Calculated properties

Within r2SCAN+SOC, AlAg4Mg3 in I4/mmm, tetragonal is found to have an electronic density of states near the Fermi level (within about 0.2 eV) of 0.213 states/eV per atom. Within rVV10, C5H4N2Se2 in P21/m, monoclinic is found to have a V/N of 12.0 Å3/atom. Within r²SCAN, Cu2CoMnTe4 in P-42m, tetragonal is found to have a heat of formation of -0.20 eV per atom. Within B3PW91, Pb2Mg4SSe5 in P3m1 is found to have a calculated E_gap of 2.09 eV. P in Pm-3m, cubic (under 2.5 GPa pressure) was studied in HSE06+D3(BJ), where its electronic density of states near the Fermi level (within about 0.2 eV) equals 0.243 states/eV per atom and its mean carrier speed at the Fermi energy equals 18.94 10⁵ m/s. L21 SnCuNi2 was studied in HSE, where its electronic density of states near the Fermi level (within about 0.2 eV) equals 0.355 states/eV per atom and its mean carrier speed at the Fermi energy equals 9.471 10⁵ m/s. Within HSE, Pb3ZnS2Se2 in R3m (remark: doubtful: it includes the strain energy of another functional's geometry) is found to have a heat of formation of -0.52 eV per atom. Nb4MoSi3 in I4/mcm was studied in mBEEF, where its electronic density of states near the Fermi level (within about 0.4 eV) equals 0.568 states/eV per atom.